Simulation summary

harmonic transition-state theory on RPBE//rev-vdW-DF2 gives the reaction Si2H6* → 2 SiH3* on Ru/Si-terminated CsCl-type RuSi(110) precovered with 14.4 Si per nm² (0.97 nm² cell) (remark: the surface itself rearranges) a log10 of the backward rate constant in s⁻¹ (300 °C, per site at unit coverages) of -5.9 and a log10 of the reaction probability per collision from the gas (300 °C) of -16.7.
harmonic transition-state theory on RPBE//rev-vdW-DF2 gives the CH3CH2OH* → CH3CHOH* + H* step on rhodium(111) carrying 2.5 preadsorbed N,N'-dimethylacetamidinate (Me-amd) ligands per nm² (1.57 nm² cell, Me-amd: N,N'-dimethylacetamidinate) a log10 of the backward rate constant in s⁻¹ (300 °C, per site at unit coverages) of 8.2.